Computed values

When the (210) facet of cubic ZrFe3 intermetallic in Pm-3m is calculated with r²SCAN, the surface energy is 1.3 J/m².
We ran r²SCAN on the (210) facet of cubic Cu4O4STe in P213 and found that its surface energy is 0.4 J/m².
We ran r²SCAN on the (107) surface of AcGe2 in I41/amd and found that its surface energy is 0.7 J/m².
We ran r²SCAN on the (100) surface of SrRh2Ga2 in Fddd and found that its surface energy is 1.3 J/m².
When the (113) facet of orthorhombic BaMg10Ag2 intermetallic in Fmmm is calculated with r²SCAN, the surface energy is 0.8 J/m².
We ran r²SCAN on the (11-26) surface of Hf2ZrCo9 in R-3m and found that its surface energy is 2.4 J/m².
When the (0001) facet of rhombohedral lithium scandium oxide Li3ScO3 in R-3 is calculated with r²SCAN, the surface energy is 0.7 J/m².
When the (110) facet of tetragonal strontium yttrium tantalum oxide Sr2YTaO6 in I4/m is calculated with r²SCAN, the surface energy is 1.1 J/m².
We ran r²SCAN on the (40-1) facet of monoclinic AsCd2Ge2P3 in C2 and found that its surface energy is 0.7 J/m².
When the (113) facet of orthorhombic Y3Cu2Ga intermetallic in Cmcm is calculated with r²SCAN, the surface energy is 1.1 J/m².
We ran r²SCAN on the (010) facet of triclinic Ge2O7Y2 in P-1 and found that its surface energy is 0.8 J/m².
We ran r²SCAN on the (01-18) facet of rhombohedral Ta6Zn7 intermetallic in R-3m and found that its surface energy is 2.5 J/m².
We ran r2SCAN+rVV10 on the (01-13) facet of CdI2-type GeI2 in P-3m1 and found that its surface energy is 0.2 J/m².
We ran r2SCAN+rVV10 on the (01-11) facet of trigonal ordered Mg0.8Cd0.2Se in P3m1 (remark: perhaps lowered by a distortion) and found that its surface energy is 0.7 J/m².
We ran GGA-PBEsol on the (100) surface of ScZr2In in I4/mmm and found that its surface energy is 1.6 J/m².
We ran r2SCAN+rVV10 on the (010) facet of triclinic Cu2GeS3TeZn in P1 and found that its surface energy is 0.6 J/m².
We ran r²SCAN on the (131) facet of orthorhombic CaNiSn3 intermetallic in Cmmm (NM calculation) and found that its surface energy is 0.8 J/m².
When the (101) facet of triclinic iron silicide Fe13Si2 in P-1 is calculated with r²SCAN, the surface energy is 2.4 J/m².
We ran r2SCAN+rVV10 on the (111) facet of tetragonal ClLaTe in P4/nmm and found that its surface energy is 0.6 J/m².
When the (100) surface of Mg(OH)F in Pnma is calculated with r²SCAN, the surface energy is 0.8 J/m².
When the (101) facet of orthorhombic strontium plutonium nitride Sr3PuN4 in Fmm2 is calculated with r²SCAN, the surface energy is 0.6 J/m².
When the (01-12) facet of trigonal lithium cadmium oxide Li2Cd5O5 in P3m1 is calculated with r²SCAN, the surface energy is 0.7 J/m².
We ran r²SCAN on the (001) surface of ErMn2Si2 in I4/mmm and found that its surface energy is 2.0 J/m².
When the (001) facet of orthorhombic sodium tin oxide Na2Sn3O7 in Pnma is calculated with r²SCAN, the surface energy is 0.7 J/m².
We ran r²SCAN on the (105) facet of tetragonal Cl2Cu3O4Sr2 in I4/mmm (remark: may be polar) and found that its surface energy is 0.7 J/m².
We ran r²SCAN on the (21-31) facet of rhombohedral lutetium tungsten oxide Lu6WO12 in R-3 and found that its surface energy is 1.1 J/m².
When the (20-21) facet of hexagonal SrPd3Zn2 intermetallic in P6/mmm is calculated with r²SCAN, the surface energy is 1.2 J/m².
When the (321) facet of A15 GaNb3 in Pm-3n is calculated with r²SCAN, the surface energy is 2.2 J/m².
We ran r²SCAN on the (001) facet of orthorhombic manganese cobalt silicide Mn5Co6Si in Immm and found that its surface energy is 2.3 J/m².
We ran r²SCAN on the (111) facet of orthorhombic FeCo5 intermetallic in Cmmm and found that its surface energy is 2.7 J/m².
We ran r²SCAN on the (100) facet of monoclinic Ga2O7Si2 in P21/c and found that its surface energy is 0.8 J/m².
When the (110) facet of cubic lanthanum palladium oxide La2Pd2O7 in Fd-3m is calculated with r2SCAN+rVV10 (remark: may be polar), the surface energy is 1.5 J/m².